Computed values

Ti3Zn3O (space group Fd-3m)
functional: r2SCAN meta-GGA
optical reflectivity R at 450 nm: 44 %
optical reflectivity R at 550 nm: 48 %
optical reflectivity R at 633 nm: 51 %
optical reflectivity R at 650 nm: 52 %

cubic Sc4PS3 (space group Pm-3m)
functional: r2SCAN meta-GGA
optical reflectivity R at 450 nm: 19 %
optical reflectivity R at 550 nm: 15 %
optical reflectivity R at 633 nm: 38 %
optical reflectivity R at 650 nm: 49 %

orthorhombic Y2PdGa (space group Amm2)
functional: r2SCAN meta-GGA
optical reflectivity R at 450 nm: 42 %
optical reflectivity R at 550 nm: 55 %
optical reflectivity R at 633 nm: 54 %
optical reflectivity R at 650 nm: 53 %

C36 MgNi2 (space group P63/mmc)
functional: r2SCAN meta-GGA
optical reflectivity R at 450 nm: 57 %
optical reflectivity R at 550 nm: 63 %
optical reflectivity R at 633 nm: 66 %
optical reflectivity R at 650 nm: 66 %

orthorhombic Ba2Au5Zn5 (space group Amm2)
functional: r2SCAN meta-GGA
optical reflectivity R at 450 nm: 53 %
optical reflectivity R at 550 nm: 60 %
optical reflectivity R at 633 nm: 63 %
optical reflectivity R at 650 nm: 64 %

Ca2Rh3IrP4 (space group P-4m2)
functional: r2SCAN meta-GGA
optical reflectivity R at 450 nm: 41 %
optical reflectivity R at 550 nm: 49 %
optical reflectivity R at 633 nm: 53 %
optical reflectivity R at 650 nm: 53 %

tetragonal PdPtAgZn (space group P4mm)
functional: r2SCAN meta-GGA
optical reflectivity R at 450 nm: 55 %
optical reflectivity R at 550 nm: 55 %
optical reflectivity R at 633 nm: 60 %
optical reflectivity R at 650 nm: 61 %

tetragonal Sc2Mg2Ag3Zn (space group P-4m2)
functional: r2SCAN meta-GGA
optical reflectivity R at 450 nm: 41 %
optical reflectivity R at 550 nm: 48 %
optical reflectivity R at 633 nm: 56 %
optical reflectivity R at 650 nm: 58 %

orthorhombic Pd6ZnAl (space group Cmmm)
functional: r2SCAN meta-GGA
optical reflectivity R at 450 nm: 58 %
optical reflectivity R at 550 nm: 60 %
optical reflectivity R at 633 nm: 57 %
optical reflectivity R at 650 nm: 57 %

tetragonal ZrTiCoPd (space group P4mm)
functional: r2SCAN meta-GGA
optical reflectivity R at 450 nm: 48 %
optical reflectivity R at 550 nm: 48 %
optical reflectivity R at 633 nm: 54 %
optical reflectivity R at 650 nm: 54 %

Sc3Ru2RhSn3 (space group P-62m)
functional: r2SCAN meta-GGA
optical reflectivity R at 450 nm: 51 %
optical reflectivity R at 550 nm: 45 %
optical reflectivity R at 633 nm: 47 %
optical reflectivity R at 650 nm: 45 %

LaIr3B2 (space group P6/mmm)
functional: r2SCAN meta-GGA
optical reflectivity R at 450 nm: 44 %
optical reflectivity R at 550 nm: 53 %
optical reflectivity R at 633 nm: 54 %
optical reflectivity R at 650 nm: 54 %